First-principles data

A neutral Sn vacancy (site 1 of 2) in SnSi5 (P3m1) (36-atom cell, Sn-rich) was studied in DFT (PBEsol), where its E_form equals 1.16 eV.
Within vdW-DF-cx, a (100)-cut slab of Pt2Pd3Zn2 (~13 Å thick, indexed on the ordered crystal's axes, outermost Pd replaced by Au) is found to have a near-Fermi-level density of states (DOS, window half-width ≈ 0.2 eV) of 0.511 states/eV per atom.
The (010) surface of NaPSe3 (C2/m) (7.7 Å film) was studied in r2SCAN meta-GGA, where its valence band maximum below the vacuum level equals 4.67 eV.
TaMn3 (P3m1) was studied in SOGGA (remark: not the ground state), where its near-Fermi-level density of states (DOS, window half-width ≈ 0.4 eV) equals 1.477 states/eV per atom, its electron spin polarization in an energy window around EF equals 1.98 % and its largest on-site spin moment equals 3.200 μ_B.